| Compound | Space group | Method | Density of states N(E) averaged over approximately E$_F$ ± 0.4 eV [states/eV per atom] |
|---|---|---|---|
| VIr3 | Pm-3m | SG4 | 0.671 |